DFT-PBEsol run on CaMn2NP, (100) film, about 7 Å thick (on the ordered crystal's own axes) finished: magnetization M = 0.6 μB/atom
TM run on V2Mo2S4TeSe3 in No. 6 finished: magnetization M = 0.1 μB/atom
DFT (r2SCAN) run on CuNb2O6, (100) film, about 11 Å thick (on the ordered crystal's own axes), with S for the outermost O finished: magnetization M = 0.1 μB/atom
hybrid DFT (HSE06) run on TaMn4Al3 (110) surface in No. 123, film thickness 6.3 Å finished: magnetization M = 1.7 μB/atom
DFT-PBEsol run on Mg2Co3O8 in No. 12 finished: magnetization M = 0.2 μB/atom
DFT-PBEsol run on Sr2CoTcO6 (100) surface in No. 87, film thickness 10.9 Å (remark: not the ground state) finished: magnetization M = 0.2 μB/atom
DFT (r2SCAN) run on ordered Ni5Si0.5Ge0.5 in No. 2 finished: magnetization M = 0.3 μB/atom
HISS run on NiTi2O5 (001) surface in No. 63, film thickness 4.9 Å finished: magnetization M = 0.2 μB/atom
DFT-PBEsol run on Co2Pt2Cu5 in No. 44 finished: magnetization M = 0.4 μB/atom
DFT (r2SCAN) run on MnCo5 (101) surface in No. 123, film thickness 4.7 Å finished: magnetization M = 2.2 μB/atom
DFT (LDA) run on HfTiZr4Ga4 in No. 83 finished: magnetization M = 0.1 μB/atom
DFT-PBEsol run on Co4Pt5Ni4 in No. 87 finished: magnetization M = 0.9 μB/atom
DFT (r2SCAN) run on Mg3La2Co2 (100) surface in No. 12, film thickness 5.0 Å finished: magnetization M = 0.1 μB/atom
DFT-PBEsol run on Ni5Ge (100) surface in No. 65, film thickness 10.6 Å finished: magnetization M = 0.2 μB/atom
BEEF-vdW run on Ti5NbCo4 in P4/mmm, (110) surface, 4.2 Å film finished: magnetization M = 0.0 μB/atom
DFT (r2SCAN) run on RuNi2Cu2 in R-3m, (11-20) surface, 6.4 Å film finished: magnetization M = 0.3 μB/atom
hybrid DFT (HSE06) run on CoOsF6 (11-20) surface in No. 148, film thickness 5.2 Å finished: magnetization M = 0.9 μB/atom
LDA+U run on MnSeF in No. 156, nanosheet, 4 ML finished: magnetization M = 1.4 μB/atom
DFT (r2SCAN) run on Ru4FeGa5 (110) surface in No. 123, film thickness 4.2 Å finished: magnetization M = 0.7 μB/atom
HSE06+D3(BJ) run on VPtS2Se2 in No. 12, nanosheet, 1L nanosheet finished: magnetization M = 0.2 μB/atom
r²SCAN+rVV10 run on NbCo2Te3 in P21/m, sheet, 1 layer finished: magnetization M = 0.4 μB/atom
OFR2 run on RuIr2Co2 in P-3m1 finished: magnetization M = 0.7 μB/atom
DFT (LDA) run on KOsF6 (potassium hexafluoroosmate(V)) in No. 166 finished: magnetization M = 0.4 μB/atom
hybrid DFT (HSE06) run on MnCoNi2 (100) surface in No. 139, film thickness 3.5 Å finished: magnetization M = 2.0 μB/atom
vdW-DF2 run on Co2B (dicobalt boride) in No. 140, (100) surface, film thickness 9.8 Å finished: magnetization M = 0.7 μB/atom
DFT-PBEsol run on zircon-type praseodymium chromate(V), (110) surface, film thickness 7.7 Å finished: magnetization M = 0.5 μB/atom
DFT (r2SCAN) run on MnCo4Ga5 (110) surface in No. 123, film thickness 4.0 Å finished: magnetization M = 1.0 μB/atom
BEEF-vdW run on Nb2VSe4 in No. 12 (remark: not the ground state) finished: magnetization M = 0.3 μB/atom
DFT (r2SCAN) run on Mg4Zn2CoNiF16 in No. 2 finished: magnetization M = 0.2 μB/atom
vdW-DF-C09 run on VSnS2Se2 in No. 10, nanosheet, 2 ML (remark: doubtful: the cells may differ in a second way, such as a distortion that only some of them made, so their differences needn't come from the stated change) finished: magnetization M = 0.1 μB/atom
hybrid DFT (HSE06) run on Pd5Ni (10-10) surface in No. 155, film thickness 6.7 Å finished: magnetization M = 0.5 μB/atom
hybrid DFT (HSE06) run on Fe2Co2Al7 in C2/m finished: magnetization M = 0.6 μB/atom